Task: estimate the r2SCAN meta-GGA result for an O atom (bonded to 1 Ga and 2 Zn; 3.05 Å from the defect) at interstitial H (charge -1; as a hydroxyl; nearest metals Zn at 2.5 Å, Ga at 2.7 Å, In at 2.9 Å, Ga at 3.3 Å and Ga at 3.6 Å) in a-InGaZnO4 at a low density of 5.24 g/cm³ (remark: not checked against measurements; a learned potential made the glass; metals trap two of the electrons, and in HSE06 such forms are almost never as stable as charge +1; includes a lasting rearrangement of the glass; without the cell's charged background, about 0.2 eV higher per unit of positive charge; with the core hole its sign may differ).
Answer: initial-state contribution to the O 1s binding energy shift from the average over O atoms in the defect-free film -0.21 eV and initial-state contribution to the O 1s binding energy shift, referenced to the same atom with no defect present 0.03 eV